First-principles data

compound & symmetry & case & method & result & measured \\
\hline
orthorhombic AuAgCd$_2$Pb$_2$ & No. 22 & - & GGA-PBE & D$_{calc}$ 10.69 g cm⁻³; mean nearest-neighbor separation 2.982 Å; lattice parameter a 5.650 Å; b 10.14 Å; c 10.24 Å; mean distance d$_{avg}$ of the 10 nearest atoms from the Ag site 3.013 Å & - \\
cubic perovskite PbZrO$_3$ & - & - & GGA-PBE & D$_{calc}$ 7.835 g cm⁻³; lattice parameter a 4.187 Å & density 7.9826 g/cm³ (cubic perovskite, 520 K, X-ray density from lattice constant), a = 4.15 Å (cubic, 573 K) \\
Heusler Co2MnGa & Fm-3m & +1.5% uniaxial strain along [110] & GGA-PBEsol & D$_{calc}$ 8.957 g cm⁻³; mean nearest-neighbor separation 2.435 Å; min. Co–1NN distance 2.434 Å; longest Co–X distance (X = first-shell neighbor) 2.455 Å; mean ε$_{trans}$ -0.439 % & - \\
zinc-blende GaAs & F-43m & - & GGA-PBE & D$_{calc}$ 5.052 g cm⁻³; mean nearest-neighbor separation 2.490 Å; lattice parameter a 5.751 Å; mean distance d$_{avg}$ of the 4 nearest atoms from the As site 2.490 Å & density 5.31 g/cm³ (zincblende, 300 K), a = 5.65 Å (unstrained) \\
orthorhombic In$_3$Au$_2$AlSb$_6$ & No. 21 & - & r²SCAN & D$_{calc}$ 6.458 g cm⁻³; mean nearest-neighbor separation 2.714 Å; lattice parameter a 6.566 Å; b 19.18 Å; c 6.109 Å; mean distance d$_{avg}$ of the 4 nearest atoms from the Au site 2.673 Å & - \\
trigonal VHf$_2$Se$_6$ & No. 164 & - & rev-vdW-DF2 & D$_{calc}$ 7.026 g cm⁻³; mean nearest-neighbor separation 2.621 Å; lattice parameter a 3.645 Å; c 18.12 Å; mean distance d$_{avg}$ of the 6 nearest atoms from the Hf site 2.656 Å & - \\
Ba3HfPb2O9 & P4/mmm & - & GGA-PBE & D$_{calc}$ 8.003 g cm⁻³; mean nearest-neighbor separation 2.308 Å; lattice parameter a 4.299 Å; c 12.90 Å; mean distance d$_{avg}$ of the 5 nearest atoms from the Pb site 2.158 Å & - \\
hexagonal ScBN$_2$ & No. 187 & - & rev-vdW-DF2 & D$_{calc}$ 2.291 g cm⁻³; mean nearest-neighbor separation 1.828 Å; lattice parameter a 3.166 Å; c 6.999 Å; mean distance d$_{avg}$ of the 3 nearest atoms from the Sc site 1.828 Å & - \\